First-principles data

LAK on r2SCAN geometries gives an H atom (of a hydroxyl; nearest O at 0.984 and 1.66 Å; its O has Zn at 1.96 Å (which has 3 O), In at 2.12 Å (6 O)) at interstitial H (charge -1; as a hydroxyl; nearest metals Zn at 2.3 Å, Zn at 2.3 Å, Zn at 2.6 Å, Zn at 2.7 Å and In at 2.8 Å) in amorphous phase of In-Ga-Zn-O with 1:3:6 cation stoichiometry (remark: such values missed their lab check, which had only other elements; a learned potential made the glass; metals trap two of the electrons, and in HSE06 such forms are almost never as stable as charge +1) a ²H C_Q of 0.222 MHz and a quadrupolar asymmetry parameter ηQ of 0.06.

LAK on r2SCAN geometries predicts that an H atom (neighbours Ga at 1.75 Å (which has 4 O), Ga at 1.77 Å (4 O); nearest O at 2.56 and 2.69 Å) at an O vacancy holding two H (charge +2; as one H on metal and a hydroxyl; the missing O was bonded to 1 In and 2 Ga; nearest metals Ga at 1.8 Å, Ga at 2.0 Å, In at 2.6 Å, In at 3.3 Å and In at 3.3 Å) in amorphous In-Ga-O with In:Ga = 2:1 (remark: such values missed their lab check, which had only other elements; a learned potential made the glass; includes a lasting rearrangement of the glass) has a ²H C_Q of 0.075 MHz and a quadrupolar asymmetry parameter ηQ of 0.08.

LAK on r2SCAN geometries predicts that an H atom (neighbours Ga at 1.64 Å (which has 4 O), Ga at 2.13 Å (4 O); nearest O at 2.48 and 2.55 Å) at an O vacancy holding one H (charge -1; as H on metal; the missing O was bonded to 3 Ga; nearest metals Ga at 2.0 Å, Ga at 2.0 Å, Ga at 2.6 Å, Ga at 2.7 Å and Ga at 3.0 Å) in amorphous Ga2O3 (remark: such values missed their lab check, which had only other elements; a learned potential made the glass; metals trap two of the electrons) has a ²H C_Q of 0.068 MHz and a quadrupolar asymmetry parameter ηQ of 0.05.

LAK on r2SCAN geometries gives an H atom (of a hydroxyl; nearest O at 0.972 and 2.09 Å; its O has Zn at 2.00 Å (which has 4 O), Zn at 2.08 Å (4 O), Zn at 2.10 Å (4 O)) at interstitial H (charge -1; as a hydroxyl; nearest metals In at 2.5 Å, Zn at 2.5 Å, Zn at 2.6 Å, Zn at 2.6 Å and Zn at 2.7 Å) in amorphous In-Zn-O with In:Zn = 1:3 (remark: such values missed their lab check, which had only other elements; a learned potential made the glass; it may ionize in a larger cell; metals trap two of the electrons, and in HSE06 such forms are almost never as stable as charge +1; includes a lasting rearrangement of the glass) a ²H C_Q of 0.273 MHz and a quadrupolar asymmetry parameter ηQ of 0.05.

r2SCAN meta-GGA predicts that an H atom (of a hydroxyl; nearest O at 0.987 and 1.81 Å; its O has In at 2.19 Å (which has 5 O), In at 2.27 Å (6 O), In at 2.29 Å (6 O)) at interstitial H (charge +1; as a hydroxyl; nearest metals In at 2.6 Å, In at 2.7 Å, In at 2.8 Å, Zn at 3.0 Å and In at 3.1 Å) in amorphous In-Zn-O with In:Zn = 1:1 (remark: such values missed their lab check, which had only other elements; a learned potential made the glass) has a ²H C_Q of 0.232 MHz and a quadrupolar asymmetry parameter ηQ of 0.02.

HSE06 on r2SCAN geometries gives an H atom (of a hydroxyl; nearest O at 0.986 and 1.67 Å; its O has Zn at 1.93 Å (which has 4 O), Zn at 2.19 Å (5 O), In at 2.44 Å (6 O)) at interstitial H (charge -1; as a hydroxyl; nearest metals Zn at 2.5 Å, Zn at 2.6 Å, In at 2.7 Å, In at 2.8 Å and In at 2.9 Å) in amorphous In-Zn-O with In:Zn = 2:1 (remark: such values missed their lab check, which had only other elements; a learned potential made the glass; metals trap two of the electrons, and in HSE06 such forms are almost never as stable as charge +1; includes a lasting rearrangement of the glass) a ²H C_Q of 0.223 MHz and a quadrupolar asymmetry parameter ηQ of 0.04.

HSE06 on r2SCAN geometries predicts that an H atom (neighbours Zn at 1.72 Å (which has 4 O), Ga at 1.82 Å (4 O); nearest O at 2.52 and 2.63 Å) at an O vacancy holding one H (charge -1; as H on metal; the missing O was bonded to 1 In, 1 Ga and 1 Zn; nearest metals Zn at 2.2 Å, Ga at 2.2 Å, In at 2.5 Å, Ga at 2.8 Å and Zn at 3.1 Å) in amorphous phase of In-Ga-Zn-O with 1:4:1 cation stoichiometry (remark: such values missed their lab check, which had only other elements; a learned potential made the glass; it may ionize in a larger cell; metals trap two of the electrons, and in HSE06 such forms are almost never as stable as charge +1) has a ²H C_Q of 0.065 MHz and a quadrupolar asymmetry parameter ηQ of 0.08.

LAK on r2SCAN geometries predicts that an H atom (neighbours In at 1.76 Å (which has 4 O); nearest O at 2.65 and 2.79 Å) at an O vacancy holding one H (charge +1; as H on metal; the missing O was bonded to 2 In and 1 Zn; nearest metals In at 2.1 Å, Zn at 2.5 Å, Zn at 2.6 Å, In at 2.7 Å and Zn at 3.2 Å) in amorphous In-Ga-Zn oxide (In:Ga:Zn = 2:1:2) (remark: such values missed their lab check, which had only other elements; a learned potential made the glass) has a ²H C_Q of 0.055 MHz and a quadrupolar asymmetry parameter ηQ of 0.13.

LAK on r2SCAN geometries predicts that an H atom (of a hydroxyl; nearest O at 0.986 and 1.62 Å; its O has Ga at 1.86 Å (which has 4 O), In at 2.11 Å (6 O)) at interstitial H (charge -1; as a hydroxyl; nearest metals Ga at 2.2 Å, Ga at 2.4 Å, In at 2.7 Å, In at 3.0 Å and Ga at 3.2 Å) in amorphous In-Ga-O with In:Ga = 1:5 (remark: such values missed their lab check, which had only other elements; a learned potential made the glass; metals trap two of the electrons, and in HSE06 such forms are almost never as stable as charge +1; includes a lasting rearrangement of the glass) has a ²H C_Q of 0.221 MHz and a quadrupolar asymmetry parameter ηQ of 0.05.

LAK on r2SCAN geometries gives an H atom (neighbours In at 1.74 Å (which has 5 O); nearest O at 2.46 and 2.51 Å) at an O vacancy holding one H (charge -1; as H on metal; the missing O was bonded to 1 In, 1 Ga and 1 Zn; nearest metals Zn at 1.7 Å, Ga at 1.7 Å, In at 2.3 Å, In at 2.8 Å and Zn at 3.2 Å) in amorphous phase of In-Ga-Zn-O with 2:1:3 cation stoichiometry (remark: such values missed their lab check, which had only other elements; a learned potential made the glass; it may ionize in a larger cell; metals trap two of the electrons, and in HSE06 such forms are almost never as stable as charge +1) a ²H C_Q of 0.064 MHz and a quadrupolar asymmetry parameter ηQ of 0.07.

LAK on r2SCAN geometries gives an H atom (neighbours Ga at 1.68 Å (which has 4 O), Ga at 1.81 Å (4 O); nearest O at 2.44 and 2.45 Å) at interstitial H (charge -1; as H on metal; nearest metals Ga at 1.7 Å, Ga at 1.8 Å, Ga at 2.8 Å, Ga at 3.0 Å and Ga at 3.6 Å) in amorphous Ga-Zn oxide (Ga:Zn = 5:1) (remark: such values missed their lab check, which had only other elements; a learned potential made the glass; usually not the lowest form at this charge; includes a lasting rearrangement of the glass) a ²H C_Q of 0.070 MHz and a quadrupolar asymmetry parameter ηQ of 0.13.

r2SCAN meta-GGA predicts that an H atom (of a hydroxyl; nearest O at 1.020 and 1.59 Å; its O has In at 2.26 Å (which has 5 O), In at 2.26 Å (6 O), In at 2.30 Å (5 O)) at interstitial H (charge +1; as a hydroxyl; nearest metals In at 2.6 Å, In at 2.6 Å, In at 2.6 Å, In at 2.8 Å and Zn at 2.8 Å) in amorphous In-Zn-O with In:Zn = 5:1 (remark: such values missed their lab check, which had only other elements; a learned potential made the glass; includes a lasting rearrangement of the glass) has a ²H C_Q of 0.149 MHz and a quadrupolar asymmetry parameter ηQ of 0.06.